{"formula": "C13H14FIN2", "sg": "P-1, #2", "xc": "r2SCAN+rVV10 shifted to the HSE06 gap", "589 nm refractive index along an indicatrix axis inclined at 34° to b": 1.64, "589 nm refractive index along an indicatrix axis inclined at 56° to b": 1.80, "index of refraction at 589 nm along a principal axis tilted 30° from a": 2.07}
{"formula": "GaV2Te4", "sg": "C2/m, #12", "xc": "r²SCAN", "mean V spin magnetic moment including the spin polarization it induces [μB]": 2.07}
{"formula": "Ti4Ta3Nb4", "sg": "C2/m, #12", "xc": "r²SCAN", "magnitude of the Ti spin magnetic moment with spin-orbit coupling [μB]": 0.41, "magnitude of the Ta spin magnetic moment with spin-orbit coupling [μB]": 0.14}
{"formula": "Cs3CeCu2Br9", "sg": "P-3m1", "xc": "r2SCAN+rVV10", "ρ × λ (worst axis) [×10⁻¹⁶ Ω m²]": 185, "transport spin polarisation [%]": -100}
{"formula": "YPuO5", "sg": "C2/c", "xc": "r2SCAN shifted to the HSE06 gap", "lowest photon energy with direct absorption coefficient α_dir ≥ 1 μm⁻¹ [eV]": 3.20, "calculated onset energy in excess of the band gap E_g [eV]": 0.19, "lowest photon energy with direct absorption coefficient α_dir ≥ 10 μm⁻¹ [eV]": 3.33, "direct-transition absorption coefficient α(589 nm) [per μm]": 0.00, "ideal solar cell efficiency for a 0.5 μm thick absorber with direct absorption only [%]": 3.0}
{"formula": "NH4AmHP3O10", "sg": "P-1, #2", "xc": "r2SCAN+rVV10", "magnetic moment [μB per atom]": 0.30}
{"formula": "CaMg8Al4", "sg": "I4/mmm, #139", "xc": "r²SCAN", "volume per atom [Å^3/atom]": 21.5}
{"formula": "C13H14Cl2N2O2RuS", "sg": "P-1, #2", "xc": "r2SCAN+rVV10", "average net Bader charge per N atom [e]": -0.57, "average net Bader charge per H atom [e]": 0.09, "average net Bader charge per Ru atom [e]": 1.44, "average net Bader charge per C atom [e]": 0.02, "average net Bader charge per O atom [e]": -0.83, "average net Bader charge per S atom [e]": 1.20}
{"formula": "HfTiNbPd", "sg": "P4mm, #99", "xc": "r²SCAN", "ρ × λ (worst axis) [×10⁻¹⁶ Ω m²]": 15.8}
{"formula": "Sc5Ge2Sb2", "sg": "Cmce", "xc": "r²SCAN", "formation enthalpy [eV per atom]": -1.03}
{"formula": "Ta3V2Ga3", "sg": "P63/mcm, #193", "xc": "r²SCAN", "electric field gradient (EFG) V_zz at tantalum nuclei [×10²¹ V/m²]": 10.6, "(V_xx − V_yy)/V_zz at the Ta site": 0.05, "unsigned quadrupole coupling constant (QCC) of Ta [MHz]": 816, "highest nuclear quadrupole resonance frequency of tantalum [MHz]": 175, "electric field gradient (EFG) V_zz at vanadium nuclei [×10²¹ V/m²]": -2.65, "(V_xx − V_yy)/V_zz at the V site": 0.00}
{"formula": "HfV5Ga6", "sg": "Cmmm, #65", "xc": "r²SCAN", "plasma frequency ω_p [eV]": 2.99, "square root of the mean-square Fermi velocity [×10⁵ m/s]": 3.58, "product of resistivity and mean free path [×10⁻¹⁶ Ω m²]": 21.2, "lowest Drude plasma frequency [eV]": 2.23, "maximum plasma energy ħω_p [eV]": 3.82, "ρλ product along the best axis [×10⁻¹⁶ Ω m²]": 13.9}
{"formula": "C17H15CuNO4", "sg": "P-1, #2", "xc": "r2SCAN+rVV10", "avg. Bader vol. (N) [Å3]": 13.3, "avg. Bader vol. (H) [Å3]": 6.6, "avg. Bader vol. (Cu) [Å3]": 9.3, "avg. Bader vol. (C) [Å3]": 9.8, "avg. Bader vol. (O) [Å3]": 15.6}
{"formula": "C8H14CoO12", "sg": "P-1, #2", "xc": "r2SCAN+U+rVV10", "spin splitting between the valence band edges [eV]": 0.37, "opposite-spin CBM relative to the overall CBM [eV]": 0.01}
{"formula": "Cs2LiAgCl4", "sg": "P4mm, #99", "xc": "HSE06", "calculated smallest direct gap [eV]": 4.94, "calculated E_g^SOC [eV]": 4.14}
{"formula": "RbMgSnTe3", "sg": "P21/m, #11", "xc": "r2SCAN+rVV10", "formation enthalpy [eV per atom]": -0.76}
{"formula": "Mn3Ni4Al", "sg": "I4/mmm, #139", "xc": "r²SCAN", "Ni magnetic moment [μB]": 0.79, "Al magnetic moment [μB]": -0.05}
{"formula": "MnAuInTe3", "sg": "Pnma, #62", "xc": "r2SCAN+rVV10", "μ_0M_s [T]": 0.30, "spin polarisation at the Fermi level [%]": 8}
{"formula": "LaCo2Si4", "sg": "Pnma, #62", "xc": "r²SCAN", "n(La 5d) per atom summed over filled states": 2.4, "DOS-weighted average of E − E_F over occupied La 5d states [eV]": -3.30, "n(La 4f) per atom summed over filled states": 0.2, "DOS-weighted average of E − E_F over occupied La 4f states [eV]": -2.05, "n(Co 3d) per atom summed over filled states": 8.1, "DOS-weighted average of E − E_F over occupied Co 3d states [eV]": -2.40}
{"formula": "C18H26CuN4O4", "sg": "P-1", "xc": "r2SCAN+rVV10", "elastic constant C44 [GPa]": 6.2, "elastic constant C55 [GPa]": 6.4, "elastic constant C66 [GPa]": 15.1, "elastic constant C14 [GPa]": 5.2, "elastic constant C15 [GPa]": -6.4, "elastic constant C16 [GPa]": -8.0}
{"formula": "Ca2Pd3Bi2", "sg": "C2/m, #12", "xc": "r²SCAN", "bandwidth of hyperbolic dispersion [eV]": 0.00, "average interband dielectric loss factor ε″ over the 800–2500 nm band": 28}
{"formula": "Ca3Tl5", "sg": "Cmcm, #63", "xc": "r²SCAN", "nearest-neighbour Ca–Tl distance [Å]": 3.20, "nearest-neighbour spacing d(Tl–Tl) [Å]": 3.20}
{"formula": "Ni2Zr3B2N3", "sg": "I4/mmm, #139", "xc": "r²SCAN", "nearest-neighbour B–N distance [Å]": 1.49, "nearest-neighbour Ni–B distance [Å]": 2.05, "nearest-neighbour Zr–N distance [Å]": 2.14}
{"formula": "Sc4CoRu", "sg": "I422, #97", "xc": "r²SCAN", "remark": "metallic, and in good metals electrons carry most of the heat", "B/G": 3.85, "longitudinal sound velocity [km s⁻¹]": 4.93, "shear wave velocity [km s⁻¹]": 2.16, "average sound speed v_avg [km s⁻¹]": 2.44, "Θ_D [K]": 272, "minimum phonon thermal conductivity [W/mK]": 0.72}
{"formula": "Ca2AuZn4Ga3", "sg": "P-4m2, #115", "xc": "r²SCAN", "L* value": 81, "CIELAB a*": -1, "CIELAB b*": 6, "CIELAB chroma C*": 6}
{"formula": "La5InGa2", "sg": "I4/mcm, #140", "xc": "r²SCAN", "magnetic moment [μB per atom]": 0.14}
{"formula": "Bi3FeO7", "sg": "P21, #4", "xc": "r2SCAN+U", "B/G": 2.01, "longitudinal sound velocity [km s⁻¹]": 4.44, "shear wave velocity [km s⁻¹]": 2.43, "average sound speed v_avg [km s⁻¹]": 2.71, "Θ_D [K]": 335, "minimum phonon thermal conductivity [W/mK]": 0.89}
{"formula": "Zn3SnF8", "sg": "Cm, #8", "xc": "HSE06", "calculated smallest direct gap [eV]": 5.50, "calculated E_g^SOC [eV]": 5.00, "calculated direct band gap with SOC [eV]": 5.49}
{"formula": "Tl3BiSe4", "sg": "R-3m, #166", "xc": "HSE06", "calculated smallest direct gap [eV]": 0.33, "calculated E_g^SOC [eV]": 0.09, "calculated direct band gap with SOC [eV]": 0.09}
{"formula": "Fr2HCl", "sg": "R-3m, #166", "xc": "r2SCAN+rVV10", "electric field gradient (EFG) V_zz at chlorine nuclei [×10²¹ V/m²]": 0.34, "(V_xx − V_yy)/V_zz at the Cl site": 0.00, "unsigned quadrupole coupling constant (QCC) of Cl [MHz]": 0.678, "highest nuclear quadrupole resonance frequency of chlorine [MHz]": 0.339}
{"formula": "Sr3Bi5", "sg": "Fdd2, #43", "xc": "r2SCAN+rVV10", "plasma frequency ω_p [eV]": 2.39, "square root of the mean-square Fermi velocity [×10⁵ m/s]": 3.87, "product of resistivity and mean free path [×10⁻¹⁶ Ω m²]": 37.6, "lowest Drude plasma frequency [eV]": 1.76, "maximum plasma energy ħω_p [eV]": 2.65, "ρλ product along the best axis [×10⁻¹⁶ Ω m²]": 31.8}
{"formula": "CaMn(SO4)2", "sg": "C2/m", "xc": "r2SCAN+U", "effective mass of electrons at an angle of 15° to [10−1] [m₀]": 6.6, "effective mass of electrons at an angle of 22° to [101] [m₀]": 7.0, "conduction-band effective mass along b [m₀]": 7.7}